Q: What does WC give for pyrite-type Bi₂Pt (remark: doubtful: it includes the strain energy of another functional's geometry)?
A: The total energy with respect to the P31m structure is -21.69 meV per atom.